hybrid DFT (HSE06) run on K2NbF6 (P42/mnm, #136) finished: sizes of the largest moments within atomic spheres (Nb) = 0.48 μB
r2SCAN+rVV10 run on BaPt4Bi12 (Im-3, #204) finished: plasma frequency = 3.62 eV, rms Fermi velocity = 5.32 ×10⁵ m/s, resistivity times mean free path = 22.1 ×10⁻¹⁶ Ω m²
DFT (r2SCAN) run on NiSn (Pbam, #55) finished: bulk modulus = 130 GPa
r2SCAN + SOC run on CaBO2(OH) (P21/c) finished: valence spin splitting = 0.00 meV, valence spin splitting coefficient α = 0.00 eV Å, conduction spin splitting = 0.00 meV, conduction spin splitting coefficient α = 0.00 eV Å
r2SCAN+rVV10 run on La4Bi2SbAs (P2/m, #10) finished: shear modulus = 33.9 GPa, Young's modulus = 85.2 GPa, Poisson ratio = 0.26, density = 7.11 g/cm³, hydrostatic bulk modulus = 58.0 GPa, universal anisotropy index = 1.3
DFT (r2SCAN) run on Sc2Pd6B (Fm-3m) (remark: elastically unstable) finished: density = 9.11 g/cm³
r2SCAN+U run on LiCrW2O8 (C2/c, #15) finished: bulk over shear modulus = 1.85, longitudinal sound speed = 5.60 km/s, transverse sound speed = 3.14 km/s, mean sound speed = 3.49 km/s, Debye temperature = 472 K, minimum lattice thermal conductivity = 1.4 W/(m K)
r2SCAN+rVV10 run on YTeS (Immm) finished: interband ε2 (3 eV) = 3.7, interband ε2 (5 eV) = 9.3